{"compound": "CaSiN2", "space_group": "I-42d", "method": "r2SCAN meta-GGA", "me* in the ab plane [m_0]": 1.8, "effective electron mass in the c direction [m_0]": 1.6}
{"compound": "SnGaBiO5", "space_group": "C2/c", "method": "r2SCAN meta-GGA", "Eg (r2SCAN, no SOC) [eV]": 2.43}